Calculated properties

formula	symmetry	system	functional	remark	defect formation energy [eV]
Mg2RhAl3	P63/mmc, No. 194	neutral Al-on-Rh antisite (Al_Rh), 36-atom supercell, referenced to the pure elements	hybrid DFT (HSE06)	doubtful: it includes the strain energy of another functional's geometry	2.6
Tl3OAt	P63/mmc, No. 194	neutral native At interstitial (At_i), 30-atom supercell, referenced to the pure elements	DFT (PBEsol)	-	2.0
Sr3Cr2O8	R-3m	neutral N interstitial, 26-atom cell, from the pure elements	r2SCAN-L	doubtful: it includes the strain energy of another functional's geometry	7.2
Cd3HgSe2Te2	Amm2	neutral O interstitial, 32-atom cell, from the pure elements	DFT (r2SCAN)	-	-0.2
In6N5As	P31m, No. 157	neutral native As interstitial (As_i), 36-atom supercell, referenced to the pure elements	r2SCAN+SOC	-	3.7
ordered GaTe0.125Se0.5S0.375	P3m1, No. 156	neutral Ga-on-Se antisite (Ga_Se) (site 2 of 4), 48-atom supercell, referenced to the pure elements	PBEsol+D3(BJ)	doubtful: it includes the strain energy of another functional's geometry	3.1
cubic Mn7CdO12	-	neutral Mn vacancy (V_Mn) (6-fold site), 40-atom supercell, referenced to the pure elements	DFT (PBEsol)	-	2.5
ordered Ga0.6Al0.4As0.6Sb0.4	Imm2, No. 44	neutral Al vacancy (V_Al) (next to 2 As and 2 Sb), 30-atom supercell, referenced to the pure elements	r2SCAN+D3(BJ)	doubtful: it includes the strain energy of another functional's geometry	3.2
LaZnAl	Imm2, No. 44	neutral La vacancy (V_La) (site 2 of 2), 24-atom supercell, referenced to the pure elements	rMS-RPBEl	doubtful: it includes the strain energy of another functional's geometry	3.0
NaSrAs	F-43m	neutral Sr vacancy, 24-atom cell, from the pure elements	BEEF-vdW	-	4.0
Sc2Pt9Zn	P4/mmm, No. 123	neutral Pt vacancy (V_Pt) (site 4 of 4), 24-atom supercell, referenced to the pure elements	r2SCAN+SOC	doubtful: it includes the strain energy of another functional's geometry	1.5
LaHfNO2	I212121, No. 24	neutral Hf vacancy (V_Hf), 30-atom supercell, referenced to the pure elements	DFT (r2SCAN)	-	12.9
Pb4SnS5	C2/m	neutral Sn-on-Pb antisite (site 1 of 2), 30-atom cell, from the pure elements	hybrid DFT (HSE06)	doubtful: it includes the strain energy of another functional's geometry	0.5
Fe3Co	I4/mmm	neutral Fe vacancy (site 2 of 3), 32-atom cell, Fe-rich	DFT (PBEsol)	-	2.4
LaIrCu	C2/m	neutral H interstitial, 36-atom cell, from the pure elements	hybrid DFT (HSE06)	doubtful: it includes the strain energy of another functional's geometry	0.1
CrSn4Se8	R-3m, No. 166	neutral Se vacancy (V_Se) (3-fold site), 26-atom supercell, referenced to the pure elements	MACE-MPA-0 (machine-learned potential)	-	0.7
Hf2V3Rh	R-3m, No. 166	neutral vanadium vacancy (Vac_V), 24-atom supercell, referenced to the pure elements	PET-OMat-S (machine-learned potential)	-	2.4
TaCoSi	Pnma, No. 62	neutral Co-on-Si antisite (Co_Si), 24-atom supercell, referenced to the pure elements	DFT (r2SCAN)	-	2.6
Sc6Ag5Bi	Immm, No. 71	neutral Ag vacancy (V_Ag) (site 3 of 3), 24-atom supercell, referenced to the pure elements	hybrid DFT (HSE06)	doubtful: it includes the strain energy of another functional's geometry	1.3
AuCu2SiS4	I-42m	neutral Si vacancy, 32-atom cell, from the pure elements	r2SCAN+SOC	doubtful: it includes the strain energy of another functional's geometry	3.9
BaTiO3	C2/m	neutral O vacancy (site 2 of 3), 30-atom cell, from the pure elements	hybrid DFT (HSE06)	-	5.7
InPb2I5	Fmmm, No. 69	neutral native I interstitial (I_i), 32-atom supercell, referenced to the pure elements	DFT (PBEsol)	-	1.7
Ba5Sr2Au2	P-3m1, No. 164	neutral native Sr interstitial (Sr_i), 36-atom supercell, referenced to the pure elements	DFT (PBEsol)	doubtful: the cell, or its vacuum, may be too small for this result	1.0
Zr2NiSi3	Fmmm, No. 69	neutral Zr vacancy (V_Zr) (next to 2 Ni and 10 Si), 24-atom supercell, referenced to the pure elements	DFT (r2SCAN)	-	3.9